Calculated properties

r2SCAN run on Cr at the (11-22)[1-100] symmetric tilt grain boundary in hcp Ru, one solute atom per 0.95 nm² (remark: this method missed its lab check) finished: energy change on moving the solute from a substitutional site in bulk Ru to the most stable segregation site = -0.07 eV